zinc-blende GaP (space group F-43m), interstitial P, charge 0, spin 1/2, about Cs symmetry | r²SCAN on HSE06 geometries | net spin magnetization summed over all Ga sites: 0.12 electrons | net spin magnetization summed over all P sites: 0.88 electrons
indium gallium zinc oxide (space group P2/m), vacancy-silicon pair (V$_\text{Ga}$–Si$_\text{Ga}$), row-wise ordering of Ga and Zn, pseudo-C1 defect with charge q = -1 and electron spin S = 1/2 | DD-PBE0 on HSE06 geometries (remark: this charge is never the stable one) | net spin magnetization summed over all Ga sites: -0.01 electrons | net spin magnetization summed over all In sites: 0.00 electrons | net spin magnetization summed over all O sites: 0.99 electrons | net spin magnetization summed over all Si sites: 0.00 electrons | net spin magnetization summed over all Zn sites: 0.02 electrons
gallium mononitride, germanium-on-nitrogen substitution, q = +2, S = 3/2, approximately C_3v symmetry | DD-PBE0 on HSE06 geometries | net spin magnetization summed over all Ga sites: 0.59 electrons | net spin magnetization summed over all Ge sites: 1.26 electrons | net spin magnetization summed over all N sites: 1.15 electrons
β-gallium sesquioxide, sodium-on-gallium substitution, q = -1, S = 1/2, 6-fold coordinated Ga site with a mean O–Ga distance of 2.00 Å, approximate C1 symmetry | DD-PBE0 on HSE06 geometries | net spin magnetization summed over all Ga sites: -0.01 electrons | net spin magnetization summed over all Na sites: 0.00 electrons | net spin magnetization summed over all O sites: 1.01 electrons
zinc monoxide, vacancy-gallium pair (V$_\text{Zn}$–Ga$_\text{Zn}$), +1 charge state, spin-1, near-Cs symmetry | PBEsol on HSE06 geometries | net spin magnetization summed over all Ga sites: 0.00 electrons | net spin magnetization summed over all O sites: 1.73 electrons | net spin magnetization summed over all Zn sites: 0.27 electrons
α-quartz silicon(IV) oxide, nitrogen-gallium pair (N$_\text{O}$–Ga$_\text{Si}$), q = -1, S = 1/2, approximately C1 symmetry | r²SCAN on HSE06 geometries | net spin magnetization summed over all Ga sites: 0.00 electrons | net spin magnetization summed over all N sites: 0.90 electrons | net spin magnetization summed over all O sites: 0.09 electrons | net spin magnetization summed over all Si sites: 0.01 electrons